DFT results

chalcopyrite CuGaS2 (I-42d), -0.75% uniaxial strain along [100] by HSE06 hybrid DFT → calculated bandgap energy 2.2 eV [observed: unstrained CuGaS2 (chalcopyrite, I-42d): band gap = 2.43 eV (direct)]
Ga₂LaAg₃O₆ (C2/m, #12), ε_[100] = -2%, uniaxial by HSE06 hybrid DFT → calculated minimum direct band gap 2.281 eV, E_strain 2.657 meV atom⁻¹, σ (uniaxial, tension positive) -3.020 GPa
AlNb₄GeC₂ (P6̄m2, #187) by HSEsol → average volume per atom 14 Å³ per atom
B1 YP by HSE06 hybrid DFT → DOS within ~0.2 eV of E_F 0.052 states/eV per atom
Cr3Pt7 (C2/m) by DFT (PBEsol) → average volume per atom 14 Å³ per atom
SbAlF6 (R-3) by r2SCAN meta-GGA (remark: doubtful) → m_e* 0.97 m₀
C₆H₄Br₂O₂S (Pc, #7), -1% biaxial strain parallel to (001) by r2SCAN+D3(BJ) → harmonic mean of the directional hole effective masses 4.165 m₀, E_strain 0.182 meV atom⁻¹, mean in-plane stress (negative in compression) -0.208 GPa
Cu₇Pd₃ (C2/m, #12), ε_[001] = +2.4%, uniaxial by vdW-DF3-opt1 → DOS within ~0.2 eV of E_F 0.338 states/eV per atom
Ag₂KCs₃Sb₂ (Pm, #6) by DFT-LDA (remark: doubtful) → m_e* 0.37 m₀
ZrCuF₆ (P1̄, #2) by r2SCAN meta-GGA → average volume per atom 14 Å³ per atom
C₂HgN₂Te₂ (Cmce, #64) by HSE06+D3(BJ) → calculated bandgap energy 0.0 eV
BeTl2GeTe4 (I-42m), I-42m order with 33% unlike pairs by r2SCAN meta-GGA → formation enthalpy -0.2 eV per atom
GaRu₈ (I4/mmm, #139) by GAM → formation enthalpy 0.0 eV per atom
C12H14Ru (P212121), at 1.5 GPa by PET-OMAD-S+D3(BJ) (machine-learned potential) → lowest zone-center optical phonon frequency (negative if imaginary) 45.00 cm^-1
P₈TeSe₁₁ (P1, #1) by MACE-MPA-0+D3(BJ) (machine-learned potential) → lowest zone-center optical phonon frequency (negative if imaginary) 20.15 cm^-1
Ni₃W (Pm3̄n, #223) by HSE06 hybrid DFT → average volume per atom 12 Å³ per atom
Lu₂S₃ (Pnma, #62), in the unit cell of Bi₂S₃ by r2SCAN+D3(BJ) → m_e* 0.81 m₀
TiV₄C₅ (R3̄m, #166), +2% biaxial strain parallel to (0001) by HSE06 hybrid DFT → calculated bandgap energy 0.0 eV
C₁₄H₁₆Cu₂N₈S₄ (P1̄, #2), pressure: 1 GPa by r2SCAN+D3(BJ) (remark: without LO-TO splitting) → highest optical phonon frequency at Γ 3608 cm^-1
InS (Pnnm), +3% uniaxial strain along [100] by DFT (PBEsol) (remark: doubtful: it relaxed to a cell whose proportions differ from the given one's by over 8%) → harmonic mean of the directional hole effective masses 0.363 m₀, E_strain 0.661 meV atom⁻¹, σ (uniaxial, tension positive) 0.407 GPa
Ga₄Se₄TeS (C2/m, #12) by HSE06 hybrid DFT → calculated bandgap energy 0.0 eV
Sc₂Ca₃O₇ (I4/mmm, #139), in the unit cell of Ba₃Sc₂O₇ by r2SCAN meta-GGA → mean NN distance 2.249 angstrom, average distance from the Ca site to its first coordination shell 2.897 angstrom
Hf₂Au₄Se₅S (Pm, #6) by DFT-LDA → power reflection coefficient at 589 nm 42.62 %, index of refraction at 589 nm 3.713, index of refraction at 193 nm 1.831, imaginary refractive index (193 nm) 1.769
Mo₂WSe₆ (P6̄m2, #187), biaxially strained by +3% in the (0001) plane, cell otherwise fixed by rev-vdW-DF2 → m_e* 0.71 m₀